Within PBEsol, B20 ruthenium monosilicide (remark: without LO-TO splitting) is found to have a top optical phonon of 447 cm⁻¹.

Within r2SCAN, cubic TaWMo2 in Fm-3m (remark: without LO-TO splitting) is found to have a top optical phonon of 238 cm⁻¹.

Within PBEsol, trigonal HfSiC2 in P3m1 (remark: without LO-TO splitting) is found to have a top optical phonon of 785 cm⁻¹.

Within PBEsol, Li2AuGa in F-43m (remark: without LO-TO splitting) is found to have a top optical phonon of 401 cm⁻¹.